Computed values

## scandium oxyfluoride in P41212, Cl_{O} center, 25% Cl
PBEsol results
remark: doubtful: the moment doesn't fit the electron count, so bands are partly filled on this k-mesh
net spin moment of the cell: 0.900 μB
largest spin moment on one atom: 0.169 μB

## CsCu3S2 in P-3m1, Cu_{S}^× center, 36-atom cell
PBEsol+U results
net spin moment of the cell: 1.001 μB
largest spin moment on one atom: 0.121 μB

## AgBrH3N in P21/m, Pb_{Ag} center, 1 in 8
PBEsol results
net spin moment of the cell: 1 μB
largest spin moment on one atom: 0.151 μB

## BiCa2O6Sb in R3, Sn_{Bi} center, 1 in 4
r²SCAN results
net spin moment of the cell: 1 μB
largest spin moment on one atom: 0.192 μB

## CrMo2O6V in R3, Nb_{Cr} center, 1 in 4
r²SCAN results
remark: doubtful: the moment doesn't fit the electron count, so bands are partly filled on this k-mesh
net spin moment of the cell: 2.003 μB
largest spin moment on one atom: 2.108 μB

## NbVO5 in Pnma, Au substituting for V, 1 in 4
PBEsol results
remark: doubtful: the moment doesn't fit the electron count, so bands are partly filled on this k-mesh
net spin moment of the cell: 1 μB
largest spin moment on one atom: 0.288 μB

## Pt3S5Se, Cu_{Pt} center (next to 6 S) in a sheet, 1 in 9
PBEsol results
net spin moment of the cell: 1 μB
largest spin moment on one atom: 0.240 μB

## orthorhombic AgCNS in Pnnm, vanadium incorporated on the silver sublattice, 1 in 8
r²SCAN results
net spin moment of the cell: 4.001 μB
largest spin moment on one atom: 2.738 μB

## hcp iron, Cu_{Fe} center, 1 in 36
optB86b-vdW results
remark: doubtful: the cells may be in different spin or electronic states, so their differences needn't come from the stated change
net spin moment of the cell: 0.088 μB

## perovskite strontium ferrate(IV), Co_{Fe} center, 1 in 8
vdW-DF2 results
remark: doubtful
net spin moment of the cell: 24.91 μB

## CuAl2AsSe2 in I-4m2, Sb substituting for Se, 1 in 10
PBEsol results
net spin moment of the cell: 0.926 μB
largest spin moment on one atom: 0.136 μB

## Mg2O6WZn in R3, Ga_{Mg} center (site 2 of 2), 1 in 8
N12 results
net spin moment of the cell: 0.922 μB
largest spin moment on one atom: 0.198 μB

## NO9V4 in P1, close pair
LDA results
net spin moment of the cell: 2 μB
largest spin moment on one atom: 1.683 μB

## AlB3Ga3N7 in R3m, O_{N} center (site 7 of 7), 3.57% O
r²SCAN results
remark: doubtful
net spin moment of the cell: 0.125 μB
largest spin moment on one atom: 0.006 μB

## HfN2OTi in I4mm, vanadium incorporated on the titanium sublattice, 1 in 5
PBEsol results
remark: doubtful: the moment doesn't fit the electron count, so bands are partly filled on this k-mesh
net spin moment of the cell: 0.777 μB
largest spin moment on one atom: 0.567 μB

## Ca2CrO6Ta in C2/m, Ni_{Cr} center, 1 in 4
PBEsol results
remark: not the ground state
net spin moment of the cell: 10 μB
largest spin moment on one atom: 2.229 μB